First-principles data

compound; space group; case; theory; remark; result
Be2PbSiP4; I-4; -; r2SCAN; -; average volume per atom 18.7 Å^3/atom
CaCu₄Sn₂; I4/mcm; (310) slab; r2SCAN; -; adsorption energy of intact CO₂ (r²SCAN) -1.82 eV
Cu₂HgSiTe₂Se₂; C2; -; r2SCAN; -; bulk modulus B_0 59 GPa
TeS2; R-3m; interstitial H; a hydrogen-like model (on r2SCAN+rVV10's band mass); a hydrogen-like estimate; "deepest defect energy level (above the VBM or below the CBM, whichever is closer) 0.00 eV; donor CTL below the CB minimum 0.00 eV"
Cu3Au-type VIr₃; -; (221) slab; PBEsol; -; vacuum work function 4.94 eV
TeSeO₄; Ima2; As substitutional on Se (AsSe); derived from HSE06, and from the study of a defect (r2SCAN, against HSE06's band edges, with one trapped carrier's self-interaction removed); -; energy separation between the dopant's acceptor level and the closer band edge 1.00 eV
Mg₂ZnS₃; Fdd2; -; r2SCAN; -; bulk modulus B_0 65 GPa
Cu₂HgSiTe₃S; Cm; -; r2SCAN+rVV10; -; "mass density 6.33 g/cc; E_hull (compound itself excluded from the hull) 46 meV/atom; atomization energy per atom 3.23 eV atom⁻¹"
BiInTa₂O₈; P1̄; (010) slab; r2SCAN; -; E_surf 0.89 J/m^2
Sr₂₃MgHf₄O₃₂; Amm2; -; r2SCAN0; -; formation energy -3.15 eV atom⁻¹
PdRh₂Se₄; Fd3̄m; -; r2SCAN; -; bulk modulus B_0 108 GPa
V₆CrSi; Pm3̄; (110) slab; r2SCAN; -; E_surf 2.91 J/m^2
TiMoN₂; P4/mmm; -; r2SCAN; -; average volume per atom 9.9 Å^3/atom
V₄AlSiC₂; P6̄m2; neutral vacancy on the Si sublattice (v_Si); r2SCAN; -; ΔM_tot per vacancy 0.00 μ_B
Au₂Ga₂TeS₃; C2; -; r2SCAN; -; average volume per atom 23.4 Å^3/atom
Cu₂GeTe₂S; Cc; -; r2SCAN+rVV10; -; "modulus of rigidity (G) 26 GPa; Young's modulus E 69 GPa"